Calculated properties

## silanol-terminated SiO2 (α-cristobalite, (101) face) with 4.9 single ≡Si–OH sites per nm², C atom (in a molecule with no bond to the surface; bonded to 3 H and C; one of 2 alike) of intact adsorbed acetone, adsorbed at an areal density of 0.61/nm²
r²SCAN ΔSCF on r²SCAN+rVV10 geometries results
remark: its lab check passed, but had no case like this
core-level C 1s binding energy (from the vacuum level of the adsorbate-free surface, calibrated to one measured line): 291.18 eV

## Ru(0001) (clean surface), C atom (bonded to H, 2 C and Hf; one of 5 alike) of intact adsorbed HfCp(NMe2)3, adsorbed at an areal density of 0.99/nm²
r²SCAN ΔSCF on r²SCAN+rVV10 geometries results
remark: its lab check passed, but had no case like this; the hole is probably overscreened in this small cell; a charge-transfer final state, so the main line may lie higher
core-level C 1s binding energy (from the Fermi level, calibrated to one measured line): 285.23 eV